formula	space group	case	functional	average DOS within approximately ±0.4 eV of the Fermi level [states/eV per atom]
CaRu2P2	I4/mmm, #139	neutral C_{i}, 25-atom host supercell	r²SCAN	0.322
Sc10TaGe5	Amm2, #38	well-separated dopants	AM05	0.822
Ca2Pd2Cu4P5	I4/mmm, #139	neutral V_{Pd}, 26-atom host supercell	HSE06	0.225
HfNb2WC3	R3m, #160	Mo_{Nb} (3-fold site), substitution level 1/14	MS0	0.320
Ti12NiAl3	P4/mmm, #123	-	OFR2	1.241
La4RhIn	C2/c, #15	-	r²SCAN	0.951
YNi6Ge6	P-31m, #162	neutral V_{Ni}, 39-atom host supercell	BEEF-vdW	0.538
TaCu3	P4/mmm, #123	Ag_{Cu} (13-fold site), substitution level 1/24	HSE06	0.483